* W native oxide, modeled as a-WO3 with 4.1 OH/nm², reaction O-H* + MoCl5 → O-MoCl4* + HCl, 1.46 nm² cell: r2SCAN+rVV10 (remark: not checked against measurements; one patch of a glass that a learned potential made) ΔE, separated reactants → separated products, annealed surface -0.74 eV
* bare amorphous HfO2, reaction MoO2Cl2 → MoO2Cl* + Cl* at a full inhibitor layer of aniline (bound by aniline → C6H6N* + H*; 1.7 per nm²), less one molecule per cell,, 1.19 nm² cell: r2SCAN+rVV10 (remark: not checked against measurements; one patch of a glass that a learned potential made; the reference layer relaxed to a lower form) reaction energy from the separated reactants to the adsorbed products -2.93 eV
* β-Si3N4(0001) with 6.0 Si-H and 6.0 NH per nm², reaction Si-H* + Ru(tmm)(CO)3 → Si-Ru(CO)3(tmm·H)* (Ru(tmm)(CO)3 = tricarbonyl(trimethylenemethane)ruthenium), 1.50 nm² cell: rev-vdW-DF2//r2SCAN+rVV10 (remark: not checked against measurements) reaction energy from the separated reactants to the adsorbed products 0.34 eV
* bare ruthenium(0001), reaction [C8H17S]* + Ru(tmm)(CO)3 → [C8H17S]Ru(tmm)(CO)2* + CO (Ru(tmm)(CO)3 = tricarbonyl(trimethylenemethane)ruthenium) at a full inhibitor layer of 1-octanethiol (bound by OctSH → C8H17S* + ½ H2; 5.7 per nm²), less one molecule per cell,, 1.57 nm² cell: rev-vdW-DF2//r2SCAN+rVV10 (remark: not checked against measurements; the reference layer relaxed to a lower form) energy of the separated products relative to the separated reactants 0.69 eV
* bare molybdenum(110), reaction MoCl5 → MoCl4* + Cl* at a full inhibitor layer of pinacolborane (bound by HBpin → BC6H12O2* + ½ H2; 2.6 per nm²), 1.54 nm² cell: optB88-vdW//r2SCAN+rVV10 (remark: not checked against measurements; other bonds change too) reaction energy from the separated reactants to the adsorbed products -3.78 eV
* F/TiN(111) (1 ML, adsorbed at the next-layer N sites), reaction F* + MoCl5 → Cl* + MoFCl4, 0.93 nm² cell: r2SCAN+rVV10 (remark: not checked against measurements) reaction energy from the separated reactants to the adsorbed products -1.29 eV, energy of the separated products relative to the separated reactants -0.14 eV, energy cost of desorbing the volatile by-product 1.15 eV
* bare W(110), reaction MoO2(acac)2 → MoO(acac)2* + O* (MoO2(acac)2 = bis(acetylacetonato)dioxomolybdenum) at a full inhibitor layer of butanethiol (bound by BuSH → C4H9S* + ½ H2; 6.1 per nm²), less one molecule per cell,, 1.48 nm² cell: rev-vdW-DF2//r2SCAN+rVV10 (remark: not checked against measurements; the inhibitors move aside, over an unknown barrier; the reference layer relaxed to a lower form) reaction energy from the separated reactants to the adsorbed products 1.78 eV
* La2O3(0001) (hexagonal, hydroxylated, 10.0 OH/nm²), reaction [C6H6N]* + HfCl4 → Cl* + [C6H6N]HfCl3 at a full inhibitor layer of aniline (bound by aniline + OH* → C6H6N* + H2O; 3.3 per nm²), less one molecule per cell,, 1.20 nm² cell: r2SCAN+rVV10 (remark: not checked against measurements; the slab has a lower form; the surface has many forms, and lower ones may exist) energy of the separated products relative to the separated reactants -0.43 eV
* a-MoO3 surface (4.1 OH nm⁻²) representing the native oxide of molybdenum, reaction O-H* + MoCl5 → O-MoCl4* + HCl at a full inhibitor layer of (dimethylamino)trimethylsilane (bound by SiMe3(NMe2) + H* → SiC3H9* + C2H7N; 2.7 per nm²), less one molecule per cell,, 1.46 nm² cell: r2SCAN+rVV10 (remark: not checked against measurements; one patch of a glass that a learned potential made) energy of the separated products relative to the separated reactants 0.10 eV
* GaN(0001), with OH on three in four of the top Ga atoms and H2O on the rest, reaction O-H* + Ru(EtCp)2 → O-Ru(EtCp)* + EtCpH (Ru(EtCp)2 = bis(ethylcyclopentadienyl)ruthenium), 1.05 nm² cell: r2SCAN+rVV10 (remark: not checked against measurements; the polar slab has an unscreened field; the slab has a lower form) reaction energy from the separated reactants to the adsorbed products 0.76 eV, energy of the separated products relative to the separated reactants 0.72 eV
* OH-terminated wz-CoO(0001), 5.7 bridge-bonded OH per nm², a model for cobalt's native oxide, reaction O-H* + Mo(C6H6)2 → O-Mo(C6H6)(C6H6·H)*, 1.40 nm² cell: HSE06-D3(BJ)//r2SCAN+rVV10 (remark: not checked against measurements; a structure isn't fully relaxed) adsorbed-product state energy with respect to the isolated reactants (with annealing of the surface) 0.10 eV
* Si(100)-(2×1), with one NH2 and one H on each dimer, and every NH2 on the same side of the row, reaction N-H* + MoO2Cl2 → N-MoOCl2(OH)*, 1.18 nm² cell: HSE06-D3(BJ)//r2SCAN+rVV10 (remark: not checked against measurements; other bonds change too) reaction energy from the separated reactants to the adsorbed products -2.41 eV
* Si0.5Ge0.5(100) with OH on the Si end and H on the Ge end of each dimer, placed on alternate sides of the row, reaction O-H* + HfCl4 → O-HfCl3* + HCl, 1.22 nm² cell: r2SCAN+rVV10 (remark: not checked against measurements; one random arrangement of the alloy) reaction energy from the separated reactants to the adsorbed products -0.84 eV, energy of the separated products relative to the separated reactants -0.36 eV, energy cost of desorbing the volatile by-product 0.47 eV
* bare copper(111), reaction [C4H9S]* + TiI4 → I* + [C4H9S]TiI3 at a full inhibitor layer of butanethiol (bound by BuSH → C4H9S* + ½ H2; 6.1 per nm²), 1.48 nm² cell: r2SCAN+rVV10 (remark: not checked against measurements) reaction energy from the separated reactants to the adsorbed products -0.33 eV
* bare cobalt(0001), reaction Ru(EtCp)(dmpd) → C14H19Ru* + H* (by C-H scission; Ru(EtCp)(dmpd) = (2,4-dimethylpentadienyl)(ethylcyclopentadienyl)ruthenium), 0.84 nm² cell: r2SCAN+rVV10 (remark: not checked against measurements) adsorbed-product state energy with respect to the isolated reactants (with annealing of the surface) -2.20 eV
* methyl-terminated amorphous SiO2 with residual OH (2.8 Si-CH3 and 1.4 OH per nm²), a model of SiOCH, reaction O-H* + Si(NCO)4 → O-Si(NCO)3* + HNCO, 1.45 nm² cell: rev-vdW-DF2//r2SCAN+rVV10 (remark: not checked against measurements; one patch of a glass that a learned potential made; the slab may have a lower form) reaction energy from the separated reactants to the adsorbed products -1.08 eV, energy of the separated products relative to the separated reactants -0.66 eV, ΔE, separated reactants → separated products, annealed surface -0.75 eV, energy cost of desorbing the volatile by-product 0.42 eV
* amorphous Al2O3 film surface with an areal OH density of 7.2/nm², reaction O-H* + MoO2(acac)2 → O-MoO2(acac)* + Hacac (MoO2(acac)2 = bis(acetylacetonato)dioxomolybdenum) at a full inhibitor layer of (dimethylamino)trimethylsilane (bound by SiMe3(NMe2) + H* → SiC3H9* + C2H7N; 2.7 per nm²), 1.11 nm² cell: rev-vdW-DF2//r2SCAN+rVV10 (remark: not checked against measurements; one patch of a glass that a learned potential made; the slab has a lower form) reaction energy from the separated reactants to the adsorbed products -0.37 eV, energy of the separated products relative to the separated reactants -0.06 eV
* Cu2O(100) with 5.6 bridging OH per nm² (a model of copper's native oxide), carrying the product of Mo(cht)(CO)3 → Mo(cht)(CO)2* + CO, reaction Mo(cht)(CO)2* + H2 → Mo(cht)(CO)(H2)* + CO, 1.43 nm² cell: optB88-vdW//r2SCAN+rVV10 (remark: not checked against measurements) reaction energy from the separated reactants to the adsorbed products 1.11 eV, energy of the separated products relative to the separated reactants 1.53 eV, energy cost of desorbing the volatile by-product 0.42 eV
* bare platinum(111), reaction C6H15O3Si* + H2 → Si(nPr)(OMe)3 + H* at a full inhibitor layer of trimethoxy(propyl)silane (bound by Si(nPr)(OMe)3 → SiC6H15O3* + ½ H2; 1.8 per nm²), 1.67 nm² cell: optB88-vdW//r2SCAN+rVV10 (remark: r2SCAN+rVV10 missed its lab check on layers' densities and losses) reaction energy from the separated reactants to the adsorbed products -0.76 eV, energy of the separated products relative to the separated reactants 0.65 eV, energy cost of desorbing the volatile by-product 1.40 eV
* amorphous Ta2O5 surface with 4.7 OH per nm², after Ru(cymene)(chd) adsorption via H transfer from O-H* to chd, giving O-Ru(cymene)(chd·H)*, reaction Ru(cymene)(chd·H)* + H2 → RuH(cymene)* + chd·H2, 1.27 nm² cell: HSE06-D3(BJ)//r2SCAN+rVV10 (remark: not checked against measurements; one patch of a glass that a learned potential made; other bonds change too; the slab has a lower form) reaction energy from the separated reactants to the adsorbed products 0.24 eV, energy of the separated products relative to the separated reactants 0.45 eV, energy cost of desorbing the volatile by-product 0.21 eV